Calculated properties

r²SCAN+rVV10 run on (101) surface of α-cristobalite SiO₂ with 4.9 Q³ silanols/nm², band of the Si-O stretch of OH bonded to Si (mixed with the bend of OH bonded to Si; motion of the slab's own bonds; 7 modes per cell) at the reacting site before the step O-SiMe3* + Al2Me6 → O-Al2Me5* + SiMe4 (earlier: SiMe3(NMe2) binds at O-H and loses NMe2 as HNMe2), cell area 1.6 nm² (remark: such values missed their lab check in r2SCAN+rVV10) finished: position of the band's lowest-lying mode in the harmonic approximation = 889 cm⁻¹, harmonic vibrational frequency of the band's highest mode = 975 cm⁻¹, band position in the harmonic approximation with the electric vector perpendicular to the surface = 931 cm⁻¹, harmonic vibrational frequency (E ∥ surface) = 912 cm⁻¹